Calculated properties

## Al(111) with no preadsorbed species, band of the antisymmetric Mo-Cl stretch of Cl bonded to Al and Mo (mixed with the antisymmetric Al-Mo stretch of Mo bonded to four Al and four Cl; Al-Cl stretch of Cl bonded to Al and Mo; one mode per cell) at the reacting site after the step MoCl5 → MoCl4* + Cl*, 1.1 nm² cell
r2SCAN+rVV10 results
remark: the product may have lower forms
average bond length for the stretching mode: 2.426 angstrom
axial component of the bond's Cartesian interatomic force constant: 6.5 eV/Å²
contrib. of named motion to band: 35 %

## diffusion of the pair of substitutional Ti and a vacancy on Al sites along the Σ3 (112)[1-10] symmetric tilt grain boundary in L12 Al3Sc
DFT (r2SCAN) results
remark: not checked against measurements
migration energy barrier in the [1-10] direction: 2.48 eV
migration energy barrier in the [11-1] direction: 2.31 eV

## amorphous In-Ga-Zn oxide (In:Ga:Zn = 2:1:1), O atom (bonded to 1 In, 1 Ga and 2 Zn; 3.37 Å from the defect) at an O vacancy holding one H (charge -1; as H on metal; the missing O was bonded to 1 In, 1 Ga and 1 Zn; nearest metals Zn at 1.5 Å, Ga at 1.8 Å, In at 2.0 Å, Ga at 2.7 Å and Zn at 3.5 Å)
DFT (r2SCAN) results
remark: not checked against measurements; a learned potential made the glass; the structure isn't a minimum in HSE06; it may ionize in a larger cell; metals trap two of the electrons, and in HSE06 such forms are almost never as stable as charge +1; without the cell's charged background, about 0.2 eV higher per unit of positive charge; with the core hole its sign may differ
initial-state chemical shift of the O 1s binding energy from its mean in the defect-free film: -0.34 eV
initial-state O 1s core-level binding energy shift relative to the same atom in the defect-free structure: 0.00 eV

## amorphous Ga2O3, O atom (bonded to 3 Ga; 3.05 Å from the defect) at an O vacancy (charge 0; the missing O was bonded to 3 Ga; nearest metals Ga at 1.4 Å, Ga at 1.5 Å, Ga at 2.8 Å, Ga at 3.2 Å and Ga at 3.3 Å)
DFT (r2SCAN) results
remark: not checked against measurements; a learned potential made the glass; with the core hole its sign may differ
initial-state chemical shift of the O 1s binding energy from its mean in the defect-free film: -0.50 eV
initial-state O 1s core-level binding energy shift relative to the same atom in the defect-free structure: -0.30 eV

## monoclinic HfO2, pair made of the Cu interstitial and a N atom occupying an O lattice site, charge -1, spin 1/2, on the O site with 4 Hf at a mean 2.20 Å, about C1 symmetry, nucleus: Hf with 7 O at 2.03 to 2.29 Å, 4.3 Å from the atom with the most spin
r2SCAN on HSE06 geometries results
remark: this charge is never the stable one
net spin within the atom's Voronoi cell: 0.018 electrons

## clean rutile TiO2(110) surface, ligand transfer O* + MoF6 → O-MoF5* + F*, which hands F to a top Ti atom (originally bonded to 5 O), 1.15 nm² cell
transition-state theory on RPBE//r2SCAN+rVV10 results
remark: not checked against measurements; a barrierless path may exist; sensitive to the slab's thickness
common logarithm of the reaction frequency per free site in s⁻¹ at 150 °C, gas supplied at 1 Torr: -9.0
common logarithm of the reaction frequency per free site in s⁻¹ at 250 °C, gas supplied at 1 Torr: -7.1
common logarithm of the reaction frequency per free site in s⁻¹ at 350 °C, gas supplied at 1 Torr: -5.8

## formation of RhHBrCl(PF3) from RhCl(PF3) and HBr by gas-phase oxidative addition
ωB97M-V//ωB97X-D3(BJ) results
remark: this method missed its lab check on activation energies
activation enthalpy at 298 K relative to the separated reactants on the triplet surface: 4.5 kJ/mol

## diamond cubic Si in Fd-3m, Zn on Si's site next to Zn on Si's site, net spin 2 μB at charge 0 and 1 μB at charge -1
hybrid DFT (HSE06) results
remark: the spin is unsure
acceptor level (-1/0) above E_v: 0.29 eV
acceptor level (-1/0) below E_c: 0.84 eV